Computed values

* rhombohedral SmOF, Nb_Sm defect: the study of a defect in HSE06 (with r²SCAN's lattice and size correction) (remark: 4f levels left out) defect's donor level by HSE06, below the conduction-band bottom 2.20 eV, defect's acceptor level by HSE06, above the valence-band top 5.60 eV, defect's deepest level by HSE06, from the nearer band edge 2.72 eV
* VLiRb2O4 in Cmc21, H_i defect: the study of a defect in HSE06 (with r²SCAN's lattice and size correction) defect's donor level by HSE06, below the conduction-band bottom 2.29 eV, defect's acceptor level by HSE06, above the valence-band top 4.90 eV, defect's deepest level by HSE06, from the nearer band edge 2.29 eV, formation energy of interstitial H⁺ at the valence-band top, from H2 gas, by HSE06 -1.75 eV
* BiGa8As7 in F-43m, Se_Bi defect: a hydrogen-like model (on r²SCAN's band mass) (remark: a hydrogen-like estimate) defect's donor level by HSE06, below the conduction-band bottom 0.00 eV, defect's deepest level by HSE06, from the nearer band edge 0.00 eV
* beta-Si3N4, Se_N defect: the study of a defect in HSE06 (with r²SCAN's lattice and size correction) defect's donor level by HSE06, below the conduction-band bottom 2.01 eV, defect's acceptor level by HSE06, above the valence-band top 3.76 eV, defect's deepest level by HSE06, from the nearer band edge 2.01 eV
* Sr2SeBr2 in P-3m1, Br_Se defect: a hydrogen-like model (on r²SCAN+rVV10's band mass) (remark: a hydrogen-like estimate) defect's donor level by HSE06, below the conduction-band bottom 0.17 eV, defect's deepest level by HSE06, from the nearer band edge 0.17 eV
* monoclinic HfO2 in P21/c, Zr_Hf defect: the study of a defect in HSE06 (with r²SCAN's lattice and size correction) defect's donor level by HSE06, below the conduction-band bottom 5.28 eV, defect's acceptor level by HSE06, above the valence-band top 5.49 eV, defect's deepest level by HSE06, from the nearer band edge 0.44 eV
* 3C-SiC, O_C defect: the study of a defect in HSE06 (with r²SCAN's lattice and size correction) defect's donor level by HSE06, below the conduction-band bottom 0.04 eV, defect's deepest level by HSE06, from the nearer band edge 0.38 eV
* Mg6Se5S in C2/m, Mn_Mg defect: the study of a defect in HSE06 (with r²SCAN's lattice and size correction) defect's donor level by HSE06, below the conduction-band bottom 2.58 eV, defect's deepest level by HSE06, from the nearer band edge 0.20 eV
* Y5ScN6 in C2/m, Mo on Y's site: a hydrogen-like model (on r²SCAN's band mass) (remark: a hydrogen-like estimate) defect's donor level by HSE06, below the conduction-band bottom 0.00 eV, defect's deepest level by HSE06, from the nearer band edge 0.01 eV
* 4H-Ge, N_Ge defect: the study of a defect in HSE06 (with r²SCAN's lattice and size correction) defect's donor level by HSE06, below the conduction-band bottom 0.40 eV, defect's acceptor level by HSE06, above the valence-band top 0.47 eV, defect's deepest level by HSE06, from the nearer band edge 0.17 eV
* HgGaSbTe in R3m, interstitial F: a hydrogen-like model (on r²SCAN+rVV10's band mass) (remark: a hydrogen-like estimate) defect's donor level by HSE06, below the conduction-band bottom 0.00 eV, defect's deepest level by HSE06, from the nearer band edge 0.00 eV
* wollastonite (CaSiO3) in P-1, Cr_Si defect: the study of a defect in HSE06 (with r²SCAN's lattice and size correction) defect's donor level by HSE06, below the conduction-band bottom 4.86 eV, defect's acceptor level by HSE06, above the valence-band top 4.22 eV, defect's deepest level by HSE06, from the nearer band edge 2.46 eV
* PbS in Cmcm, Sn_i defect: the study of a defect in HSE06 (with r²SCAN+rVV10's lattice and size correction) defect's donor level by HSE06, below the conduction-band bottom 0.13 eV, defect's deepest level by HSE06, from the nearer band edge 0.82 eV
* beta-V2O5 in P21/m, Zr_V defect: the study of a defect in HSE06 (on r²SCAN+rVV10's structures) defect's donor level by HSE06, below the conduction-band bottom 1.90 eV, defect's acceptor level by HSE06, above the valence-band top 0.99 eV, defect's deepest level by HSE06, from the nearer band edge 0.99 eV
* α-Y2Si2O7, Cl_O defect: the study of a defect in HSE06 (with r²SCAN's lattice and size correction) defect's donor level by HSE06, below the conduction-band bottom 2.06 eV, defect's acceptor level by HSE06, above the valence-band top 4.49 eV, defect's deepest level by HSE06, from the nearer band edge 2.06 eV
* sinoite (Si2ON2), As_Si defect: the study of a defect in HSE06 (with r²SCAN's lattice and size correction) defect's donor level by HSE06, below the conduction-band bottom 2.96 eV, defect's acceptor level by HSE06, above the valence-band top 3.63 eV, defect's deepest level by HSE06, from the nearer band edge 2.96 eV
* TTCP (Ca4O9P2), Cl_O defect: the study of a defect in HSE06 (with r²SCAN's lattice and size correction) defect's donor level by HSE06, below the conduction-band bottom 2.74 eV, defect's acceptor level by HSE06, above the valence-band top 3.49 eV, defect's deepest level by HSE06, from the nearer band edge 2.74 eV
* In2Cu2Te3S in C2, Ni_i defect: the study of a defect in HSE06 (with r²SCAN+rVV10's lattice and size correction) defect's donor level by HSE06, below the conduction-band bottom 0.27 eV, defect's deepest level by HSE06, from the nearer band edge 0.27 eV
* PrCsSe2 in R-3m, Si_i defect: the study of a defect in HSE06 (with r²SCAN+rVV10's lattice and size correction) (remark: 4f levels left out) defect's donor level by HSE06, below the conduction-band bottom 0.70 eV, defect's deepest level by HSE06, from the nearer band edge 0.87 eV
* Al2Mg2Se3S2 in P-3m1, Sb_Mg defect: a hydrogen-like model (on r²SCAN+rVV10's band mass) (remark: a hydrogen-like estimate) defect's donor level by HSE06, below the conduction-band bottom 0.04 eV, defect's deepest level by HSE06, from the nearer band edge 0.04 eV
* PdSeO3 in C2/m, Cu_i defect: the study of a defect in HSE06 (with r²SCAN+rVV10's lattice and size correction) defect's donor level by HSE06, below the conduction-band bottom 0.66 eV, defect's deepest level by HSE06, from the nearer band edge 0.66 eV
* MgCd3Te4 in P-43m, interstitial H: the study of a defect in HSE06 (with r²SCAN+rVV10's lattice and size correction) defect's donor level by HSE06, below the conduction-band bottom 0.70 eV, defect's acceptor level by HSE06, above the valence-band top 1.30 eV, defect's deepest level by HSE06, from the nearer band edge 0.70 eV, formation energy of interstitial H⁺ at the valence-band top, from H2 gas, by HSE06 0.99 eV
* Sn2BeMgP4 in I-4, S_i defect: the study of a defect in HSE06 (with r²SCAN's lattice and size correction) defect's donor level by HSE06, below the conduction-band bottom 1.74 eV, defect's deepest level by HSE06, from the nearer band edge 0.16 eV
* Cu2GeS3 in Imm2, Sn on Cu's site: a hydrogen-like model (on r²SCAN's band mass) (remark: a hydrogen-like estimate) defect's donor level by HSE06, below the conduction-band bottom 0.02 eV, defect's deepest level by HSE06, from the nearer band edge 0.02 eV
* ilmenite-type LiNbO3 in R-3, interstitial S: the study of a defect in HSE06 (with r²SCAN's lattice and size correction) defect's donor level by HSE06, below the conduction-band bottom 2.44 eV, defect's acceptor level by HSE06, above the valence-band top 4.40 eV, defect's deepest level by HSE06, from the nearer band edge 2.68 eV
* ZnMg3O4 in Pm-3m, Al_Mg defect: a hydrogen-like model (on r²SCAN's band mass) (remark: a hydrogen-like estimate) defect's donor level by HSE06, below the conduction-band bottom 0.03 eV, defect's deepest level by HSE06, from the nearer band edge 0.03 eV
* M-NbYO4, Tc_Nb defect: the study of a defect in HSE06 (with r²SCAN's lattice and size correction) defect's donor level by HSE06, below the conduction-band bottom 2.88 eV, defect's acceptor level by HSE06, above the valence-band top 3.52 eV, defect's deepest level by HSE06, from the nearer band edge 2.44 eV
* Be2CdSe3 in Fdd2, H_i defect: the study of a defect in HSE06 (with r²SCAN's lattice and size correction) defect's donor level by HSE06, below the conduction-band bottom 1.88 eV, defect's acceptor level by HSE06, above the valence-band top 1.46 eV, defect's deepest level by HSE06, from the nearer band edge 1.46 eV, formation energy of interstitial H⁺ at the valence-band top, from H2 gas, by HSE06 0.76 eV
* Cd2OS in I-42d, Co_Cd defect: the study of a defect in HSE06 (in r²SCAN's lattice) defect's donor level by HSE06, below the conduction-band bottom 0.89 eV, defect's deepest level by HSE06, from the nearer band edge 0.45 eV
* beta-MoZnO4, Ni_Zn defect: the study of a defect in HSE06 (with r²SCAN's lattice and size correction) defect's donor level by HSE06, below the conduction-band bottom 3.07 eV, defect's acceptor level by HSE06, above the valence-band top 3.49 eV, defect's deepest level by HSE06, from the nearer band edge 0.65 eV
* Li2TaNbO6 in R3, interstitial F: the study of a defect in HSE06 (with r²SCAN's lattice and size correction) defect's donor level by HSE06, below the conduction-band bottom 2.68 eV, defect's acceptor level by HSE06, above the valence-band top 2.47 eV, defect's deepest level by HSE06, from the nearer band edge 2.47 eV
* LiRb2PO4 in Cmc21, H_i defect: the study of a defect in HSE06 (with r²SCAN's lattice and size correction) defect's donor level by HSE06, below the conduction-band bottom 2.28 eV, defect's acceptor level by HSE06, above the valence-band top 4.07 eV, defect's deepest level by HSE06, from the nearer band edge 2.28 eV, formation energy of interstitial H⁺ at the valence-band top, from H2 gas, by HSE06 -1.29 eV